First-principles data

Na₂Mg₂CS (P4mm), -1.5% (001) biaxial strain
functional: GGA-PBEsol
relative change in the (001) interplanar spacing: 0.963 %

ordered AuCl₀.₅Br₀.₅ (I4₁md), -3.6% (001) biaxial strain
functional: GGA-PBE
relative change in the (001) interplanar spacing: 3.445 %

ReMoO₆ (P4/nmm), -4.5% (001) biaxial strain
functional: r²SCAN
relative change in the (001) interplanar spacing: 15.71 %

LiCuBr₂ (P4̄m2), +0.75% (001) biaxial strain
functional: PBE+D3(BJ)
relative change in the (001) interplanar spacing: -1.341 %